First-principles data

| compound | case | theory | remark | quadrupole coupling eQVzz/h of ¹¹B [MHz] | field-gradient asymmetry η | net spin on the atom (in its Voronoi cell) [electrons] | net s spin on the atom (in its PAW sphere) [electrons] | net p spin on the atom (in its PAW sphere) [electrons] |
|---|---|---|---|---|---|---|---|---|
| zinc-blende boron nitride | C-Mg pair ($\mathrm{C_{N}}$–$\mathrm{Mg_{B}}$), charge +1, spin 1/2, about C1 symmetry, nucleus: B with 4 N at 1.52 to 1.58 Å, 1.52 Å from the atom with the most spin | HSE06 | probably depends on the cell's size | 0.37 | 0.34 | -0.006 | -0.003 | -0.008 |